DFT results

1. C<sub>7</sub>H<sub>10</sub>CuO<sub>10</sub> [P-1]: r2SCAN+rVV10 volume 8.6 Å³/atom
2. Dy<sub>5</sub>Mo<sub>2</sub>O<sub>12</sub> [C2]: r2SCAN+U volume 13.2 Å³/atom
3. Ra<sub>2</sub>AlCmO<sub>5</sub> [P2<sub>1</sub>/m]: r2SCAN volume 17.4 Å³/atom
4. ScHfNiRh [F-43m]: r2SCAN volume 16.4 Å³/atom